| compound | space group | theory | cell volume per atom [A^3/atom] |
|---|---|---|---|
| HfAg | P4/nmm | r²SCAN | 19.2 |